cubic AgCaEuMg (F4̄3m); HSE06 (remark: not the ground state); elastic constant C44: 15.08 GPa; highest spin magnetic moment among all atomic sites: 7.127 μB; νH: 0.301; longitudinal sound speed in the polycrystalline material: 2.982 km/s; isotropic aggregate VS: 1.591 km/s; Debye temperature from elastic wave velocities: 169.2 K
tetragonal Ca₂F₂Na₂SeTe (P4mm); SevenNet-0 (machine-learned potential); elastic constant C44: 1.54 GPa; νH: 0.417; longitudinal sound speed in the polycrystalline material: 3.834 km/s; isotropic aggregate VS: 1.447 km/s; Debye temperature from elastic wave velocities: 175.5 K
tetragonal Al₂As₄SnZn (I4̄2m); PET-OMat-S (machine-learned potential); elastic constant C44: 47.38 GPa; νH: 0.243; longitudinal sound speed in the polycrystalline material: 4.902 km/s; isotropic aggregate VS: 2.854 km/s; Debye temperature from elastic wave velocities: 323.0 K
trigonal CuPdSb₂ (P3̄m1); PET-OMAD-S (machine-learned potential); elastic constant C44: 35.08 GPa; νH: 0.361; longitudinal sound speed in the polycrystalline material: 3.934 km/s; isotropic aggregate VS: 1.835 km/s; Debye temperature from elastic wave velocities: 228.4 K
TaWRu3Co3 (P4mm); SevenNet-0 (machine-learned potential); elastic constant C44: 85.31 GPa; νH: 0.402; longitudinal sound speed in the polycrystalline material: 5.044 km/s; isotropic aggregate VS: 2.039 km/s; Debye temperature from elastic wave velocities: 289.6 K
rhombohedral O₆Sc₂SiZn (R3); rigid-ion Morse (force field); elastic constant C44: 62.77 GPa; νH: 0.281; longitudinal sound speed in the polycrystalline material: 7.843 km/s; isotropic aggregate VS: 4.328 km/s; Debye temperature from elastic wave velocities: 656.9 K
MgSnAsSb (R3m); PET-OMat-S (machine-learned potential); elastic constant C44: 10.73 GPa; νH: 0.303; longitudinal sound speed in the polycrystalline material: 3.545 km/s; isotropic aggregate VS: 1.885 km/s; Debye temperature from elastic wave velocities: 197.6 K
tetragonal CdNa₂Se₄Sn (I4̄); MACE-MPA-0 (machine-learned potential); elastic constant C44: 11.38 GPa; νH: 0.373; longitudinal sound speed in the polycrystalline material: 3.063 km/s; isotropic aggregate VS: 1.380 km/s; Debye temperature from elastic wave velocities: 146.5 K